Formula; System; Functional; Remark; Result
atomic P on the Si-terminated tetragonal MoSi2(112) surface; 1.2 P atoms/nm², most stable site; BEEF-vdW on rescaled rev-vdW-DF2 geometries; the same calculation in rev-vdW-DF2 missed its lab check on pure metals; adsorption energy (P taken from gaseous PH3 minus 3/2 H2, negative if exothermic) -1.00 eV
single N₂ molecule on freestanding graphene with a pore formed by removing two fused rings (ten carbons) and capping each of the 8 edge atoms with one H; -; rev-vdW-DF2 on r2SCAN+rVV10 geometries; r2SCAN+rVV10 missed its lab check on the few such cases measured; adsorption energy (in its physisorption well, negative if bound) -0.112 eV
AlMe3 adsorbed on β-Si3N4(0001) with 6.0 Si-H and 6.0 NH per nm²; molecular adsorption, coverage 0.67 nm⁻²; ωB97M-V//r2SCAN+rVV10; not checked against measurements; adsorption energy (against half a free Al2Me6 molecule) -0.58 eV
AlMe2Cl adsorbed on bare 4H-SiC(11-20); molecular adsorption, coverage 0.93 nm⁻²; r2SCAN+rVV10; this method missed its lab check; adsorption energy (against half a free [AlMe2Cl]2 molecule) -2.73 eV
atomic oxygen on Cu(100); O areal density 1.7 nm⁻², minimum-energy site; r2SCAN+rVV10 on rescaled rev-vdW-DF2 geometries; the same calculation in rev-vdW-DF2 missed its lab check on pure metals; adsorption energy (O taken from gaseous H2O minus H2, negative if exothermic) 0.08 eV
AlMe2Cl adsorbed on GaAs(110), with one OH on each top Ga and one H on each top As; coverage 0.74 per nm², intact; HSE06-D3//r2SCAN+rVV10; "not checked against measurements; the surface is metastable, as it has a lower form; at best metastable, as a reacted form is lower in r2SCAN+rVV10"; adsorption energy (against half a free [AlMe2Cl]2 molecule) -1.29 eV
AlMe3 adsorbed on GaN(10-10), with one NH2 on each top Ga and one H on each top N; molecular adsorption, coverage 1.01 nm⁻²; r2SCAN+rVV10; not checked against measurements; adsorption energy (against half a free Al2Me6 molecule) -1.02 eV
AlMe3 adsorbed on amorphous HfO2 with 6.7 F per nm²; molecular adsorption, coverage 0.84 nm⁻²; rev-vdW-DF2//r2SCAN+rVV10; "not checked against measurements; one small patch, and a learned potential made the glass; the surface is metastable, as it has a lower form"; adsorption energy (against half a free Al2Me6 molecule) -0.94 eV
AlMe2Cl adsorbed on Si(100)-(2×1), with one NH2 and one H on each dimer, and every NH2 on the same side of the row; molecular adsorption, coverage 0.85 nm⁻²; rev-vdW-DF2//r2SCAN+rVV10; not checked against measurements; adsorption energy (against half a free [AlMe2Cl]2 molecule) -0.87 eV
one Ne atom on free-standing monolayer 1H-WS2 with two S vacancies, one in each face and as close as they can be; -; r2SCAN+rVV10; r2SCAN+rVV10 missed its lab check on the few such cases measured; adsorption energy (in its physisorption well, negative if bound) -0.085 eV
atomic H on the Ir(100) surface; 1.7 H atoms/nm², most stable site; r2SCAN+rVV10 on rescaled rev-vdW-DF2 geometries; "the same calculation in rev-vdW-DF2 missed its lab check on pure metals; the real surface reconstructs, unlike this one; not fully relaxed"; adsorption energy (H taken from gaseous ½ H2, negative if exothermic) -0.78 eV
AlMe3 adsorbed on dried amorphous SiO2, with strained, exposed Si and 1.4 free OH per nm²; molecular adsorption, coverage 0.69 nm⁻²; r2SCAN+rVV10; "this method missed its lab check; partly dissociated, with a bond stretched by over 18%; one small patch, and a learned potential made the glass; the surface is metastable, as it has a lower form; at best metastable, as a reacted form is lower in r2SCAN+rVV10"; adsorption energy (against half a free Al2Me6 molecule) -0.97 eV
atomic carbon on Ta(110); C areal density 1.6 nm⁻², minimum-energy site; BEEF-vdW on rescaled rev-vdW-DF2 geometries; the same calculation in rev-vdW-DF2 missed its lab check on pure metals; adsorption energy (C taken from gaseous CH4 minus 2 H2, negative if exothermic) 0.12 eV
atomic sulfur on Rh(111); S areal density 1.8 nm⁻², minimum-energy site; BEEF-vdW on rescaled rev-vdW-DF2 geometries; the same calculation in rev-vdW-DF2 missed its lab check on pure metals; adsorption energy (S taken from gaseous H2S minus H2, negative if exothermic) -2.14 eV
BH₃ adsorbed on Ru(0001)-(2×2)-O with 0.25 ML O in hcp hollows; molecular adsorption, coverage 0.99 nm⁻²; rev-vdW-DF2; "not checked against measurements; at best metastable, as a reacted form is lower in r2SCAN+rVV10"; adsorption energy (against half a free B2H6 molecule) -1.18 eV
atomic P on the Si-terminated CoSi2(111) surface; 2.0 P atoms/nm², most stable site; RPBE on rescaled rev-vdW-DF2 geometries; "the same calculation in rev-vdW-DF2 missed its lab check on pure metals; the thin clean slab is slightly more stable with its upper planes slid"; adsorption energy (P taken from gaseous PH3 minus 3/2 H2, negative if exothermic) -0.24 eV
atomic N on the Al/Ni-terminated NiAl(110) surface; 1.4 N atoms/nm², most stable site; BEEF-vdW on rescaled rev-vdW-DF2 geometries; the same calculation in rev-vdW-DF2 missed its lab check on pure metals; adsorption energy (N taken from gaseous NH3 minus 3/2 H2, negative if exothermic) 0.75 eV
clean InN(0001) 2x2, In adatom model; reaction GaCl(g) → GaCl* (adsorption of a growth species), cell cross-section 1.30 nm² parallel to the surface; RPBE//r2SCAN+rVV10; "not checked against measurements; a bond of the slab itself opens; includes a rearrangement of the surface; its electronic state is in doubt"; adsorption energy (negative if bound) -1.09 eV
AlMe3 adsorbed on AlN(10-10), with one NH2 on each top Al and one H on each top N; molecular adsorption, coverage 1.08 nm⁻²; rev-vdW-DF2//r2SCAN+rVV10; not checked against measurements; adsorption energy (against half a free Al2Me6 molecule) -0.79 eV
AlMe3 adsorbed on fluorinated hexagonal La2O3(0001), with 15.0 F per nm²; molecular adsorption, coverage 0.83 nm⁻²; r2SCAN+rVV10; "not checked against measurements; one of several forms of this termination; the surface is metastable, as it has a lower form"; adsorption energy (against half a free Al2Me6 molecule) -0.90 eV
AlMe2Cl adsorbed on hydroxylated α-Al2O3(0001), with 5.1 terminal OH and 5.1 bridging OH per nm²; molecular adsorption, coverage 0.73 nm⁻²; HSE06-D3//r2SCAN+rVV10; not checked against measurements; adsorption energy (against half a free [AlMe2Cl]2 molecule) -1.23 eV
surface-bound F atom on a slab of NiSi(111) with Ni and Si in the top layer; axes b < a < c, 1.3 F atoms/nm², most stable site; r2SCAN+rVV10 on rescaled rev-vdW-DF2 geometries; the same calculation in rev-vdW-DF2 missed its lab check on pure metals; adsorption energy (F taken from gaseous HF minus ½ H2, negative if exothermic) -2.01 eV
one He atom on free-standing monovacancy (V_C) graphene; -; HSE06-D3(BJ) on r2SCAN+rVV10 geometries; r2SCAN+rVV10 missed its lab check on the few such cases measured; adsorption energy (in its physisorption well, negative if bound) -0.019 eV
AlMe2Cl adsorbed on bare wurtzite ZnO(10-10); molecular adsorption, coverage 0.75 nm⁻²; r2SCAN+rVV10; "not checked against measurements; at best metastable, as a reacted form is lower in r2SCAN+rVV10"; adsorption energy (against half a free [AlMe2Cl]2 molecule) -2.15 eV
atomic H on the Si-terminated tetragonal WSi2(112) surface; H areal density 1.2 nm⁻², minimum-energy site; RPBE on rescaled rev-vdW-DF2 geometries; the same calculation in rev-vdW-DF2 missed its lab check on pure metals; adsorption energy (H taken from gaseous ½ H2, negative if exothermic) -0.56 eV
clean (110) face of AlAs; reaction As2(g) → As2* (adsorption of a growth species), cell cross-section 1.36 nm² parallel to the surface; r2SCAN+rVV10; not checked against measurements; adsorption energy (negative if bound) -1.49 eV
one H2 molecule on free-standing monolayer h-BN with a six-atom hole (one ring) whose 6 rim atoms each carry one H; -; HSE06-D3(BJ) on r2SCAN+rVV10 geometries; r2SCAN+rVV10 missed its lab check on the few such cases measured; adsorption energy (in its physisorption well, negative if bound) -0.046 eV
AlMe2Cl adsorbed on fluorinated anatase TiO2(101), with 5.2 terminal F and 5.2 bridging F per nm²; molecular adsorption, coverage 0.86 nm⁻²; HSE06-D3//r2SCAN+rVV10; "not checked against measurements; a bond of the surface opens"; adsorption energy (against half a free [AlMe2Cl]2 molecule) -0.11 eV
atomic N on the Mo(111) surface; 1.9 N atoms/nm², most stable site; RPBE on rescaled rev-vdW-DF2 geometries; the same calculation in rev-vdW-DF2 missed its lab check on pure metals; adsorption energy (N taken from gaseous NH3 minus 3/2 H2, negative if exothermic) -0.28 eV
H/Al₃Ta(110) (Al-terminated surface); H areal density 1.4 nm⁻², minimum-energy site; rev-vdW-DF2; this method missed its lab check on pure metals; adsorption energy (H taken from gaseous ½ H2, negative if exothermic) 0.04 eV
AlMe2Cl adsorbed on bare Si0.5Ge0.5(100), with buckled dimers (p(2×2)); molecular adsorption, coverage 0.82 nm⁻²; rev-vdW-DF2//r2SCAN+rVV10; "the same calculation in r2SCAN+rVV10 missed its lab check; one random arrangement of the alloy; at best metastable, as a reacted form is lower in r2SCAN+rVV10"; adsorption energy (against half a free [AlMe2Cl]2 molecule) -0.94 eV
AlCl₃/Ge(100)-(2×1)-Cl (one Cl bonded to each dimer atom); molecular adsorption, coverage 0.78 nm⁻²; r2SCAN+rVV10; not checked against measurements; adsorption energy (against half a free Al2Cl6 molecule) -0.12 eV